Simulation summary

| crystal | system | theory | remark | EB(O 1s) (adsorbate-free surface E_vac = 0, calibrated to one experimental line) [eV] | oxygen 1s core-electron binding energy shift (ΔCEBE) from the same level in the substrate [eV] |
|---|---|---|---|---|---|
| hydroxylated anatase TiO2(001), with 4.7 terminal OH per nm² | surface O atom (bonded to H and Ti, and to Ti of the adsorbate; donating an H bond to O; 0.1 Å above the adsorbate-free surface's top heavy atom) beside the adsorbed product of the step O-TiI3* + H2O → O-TiI2(OH)* + HI (earlier: TiI4 binds at O-H and loses I as HI), coverage 0.78 per nm² | HSE06 ΔSCF on r2SCAN+rVV10 geometries | its lab check passed, but had no case like this; the real surface's full reconstruction is left out; the product may have lower forms | 536.54 | 0.79 |
| amorphous Al₂O₃ with a surface OH density of 7.2 nm⁻² | surface O atom (bonded to 3 Al; accepting an H bond from O; 2.9 Å below the adsorbate-free surface's top heavy atom) beside the adsorbed product of the step O-H* + Si2Cl6 → O-Si(SiCl3)Cl2* + HCl (SiCl3 = trichlorosilyl), coverage 0.90 × 10¹⁴ cm⁻² | HSE06 ΔSCF on r2SCAN+rVV10 geometries | its lab check passed, but had no case like this; one small patch, and a learned potential made the glass; the surface is metastable, as it has a lower form; the product may have lower forms | 535.91 | -0.08 |